DFT results

Q: What does r²SCAN+rVV10 give for Pnma Bi2S3(100) on I-42m Cu2CdSnTe4(101)?
A: The work of separation per unit area is 0.348 J m-2, the shortest distance across the interface is 2.48 Å and the interface dipole is -0.721 eV.

Task: estimate the r²SCAN+rVV10 result for monoclinic NbAs₂(001)/cubic NiMnSb(110).
Answer: work of separation per unit area 2.37 J m-2, shortest distance across the interface 2.47 Å and contact potential difference (CPD) -0.509 eV

Task: estimate the r²SCAN+rVV10 result for monoclinic Nb₂Se(001)/fcc Cu(100), lattice match 2.
Answer: work of separation per unit area 1.64 J m-2, shortest distance across the interface 2.52 Å and contact potential difference (CPD) -0.893 eV

Task: estimate the r²SCAN+rVV10 result for cubic CsH(100)/orthorhombic BaAu₂P₄(001).
Answer: work of separation per unit area 0.716 J m-2, shortest distance across the interface 1.45 Å and interface dipole -2.49 eV